Computed values

Formula & Symmetry & Case & Functional & Remark & ΔE_f [eV per atom] \\
\hline
SrCa5SSe3Te2 & Cm, No. 8 & - & HSE & - & -2.07 \\
MgZr6Sn & P-6m2, No. 187 & - & AM05 & doubtful: it includes the strain energy of another functional's geometry & -0.20 \\
LaCu2P2 & P4/nmm & - & vdW-DF2 & doubtful: it includes the strain energy of another functional's geometry & -0.56 \\
AuZnGe & F-43m, No. 216 & - & r²SCAN+SOC & doubtful: it includes the strain energy of another functional's geometry & -0.08 \\
Sc4Ir3RhPt4Zn4 & P-43m, No. 215 & - & OFR2 & doubtful: it includes the strain energy of another functional's geometry & -0.80 \\
ScBi3S6 & P21/m, No. 11 & - & optPBE-vdW & doubtful: it includes the strain energy of another functional's geometry & -0.81 \\
TaIrZn2 & I-4m2, No. 119 & - & vdW-DF-C09 & doubtful: it includes the strain energy of another functional's geometry & -0.34 \\
Cr12Sn3Si & Fm-3, No. 202 & - & HSE & - & 0.97 \\
Hf2ZrS3Se3 & P31m, No. 157 & two-dimensional (2D) nanosheet, layer number N = 1 & r²SCAN & doubtful: it includes the strain energy of another functional's geometry & -1.68 \\
La2IrPd & Fm-3m, No. 225 & - & rev-vdW-DF2 & doubtful: it includes the strain energy of another functional's geometry & -0.65 \\
W3Ni2N & P4132 & - & HSE & - & -0.11 \\
TaMoRhCo & Fmmm, No. 69 & - & optB88-vdW & - & -0.20 \\
Ni5Au4 & I4/mmm & - & r²SCAN & doubtful: it includes the strain energy of another functional's geometry & 0.11 \\
AgNiPd3Sn & R3m, No. 160 & - & r²SCAN & - & -0.04 \\
Ru2Rh2NiAl5 & P4mm & - & r²SCAN & - & -0.92 \\
SrIrGaO6 & P312, No. 149 & - & GGA-PBEsol & - & -1.52 \\
Zr4NiCu & P4/mcc, No. 124 & - & GGA-PBEsol & - & -0.25 \\
ScAl3As4S16 & I-4, No. 82 & - & PET-OMat-S (machine-learned potential) & - & -0.46 \\
Yb2AgAuIn4 & Amm2, No. 38 & - & r²SCAN & doubtful: two programs disagree under PBEsol & -0.53 \\
Zn8SeTe7 & Pmm2 & - & GGA-PBEsol & - & -0.42 \\
Hf4S4TeSe3 & - & two-dimensional (2D) nanosheet & PET-MAD-S 1.6 (machine-learned potential) & - & -1.60 \\
Zr5Ru & P4/mmm, No. 123 & - & r²SCAN & - & -0.21 \\
ZrTa2C & Cmmm, No. 65 & - & GGA-PBEsol & - & -0.45 \\
Ni4Zn & I4/m & - & MACE-MPA-0 (machine-learned potential) & - & -0.08 \\